compound & system & method & remark & result \\
\hline
freestanding (001)-oriented HfO₂ thin film 8 cation layers thick, cut from the ferroelectric orthorhombic Pca2_1 phase & polar axis c, with 2 H2O taken up on each face per 26 Å² cell, faces named by its polarization as cut & r2SCAN+rVV10 & not checked against measurements; the film left that phase as it relaxed, and what it became depends on the search; sensitive to the arrangement of H; the k-mesh can miss a band edge & ionization energy at the positive polar face 4.90 eV; ionisation energy at the polarisation's negative face 5.35 eV \\
unsupported (100) nanosheet comprising 6 cationic layers of antipolar Pbca-Hf₀.₅Zr₀.₅O₂ & indexed on a 10.0 × 5.2 × 5.1 Å cell, Hf and Zr in alternate planes, in-plane lattice relaxed, with areas as cut, bare & HSE06 on r2SCAN+rVV10 geometries & not checked against measurements; the k-mesh can miss a band edge & E_vac − E_VBM averaged over both surfaces 8.18 eV; mean electron affinity of the two faces 2.97 eV; calculated band gap (counting any surface states) 5.21 eV \\
a free-standing (010) film of 4 cation layers cut from polar orthorhombic (Pca21) ZrO2 & polar axis c, in-plane lattice relaxed, with areas as cut, bare & r2SCAN+rVV10 & not checked against measurements; the k-mesh can miss a band edge & E_vac − E_VBM averaged over both surfaces 7.49 eV; mean electron affinity of the two faces 3.43 eV; calculated band gap (counting any surface states) 4.05 eV \\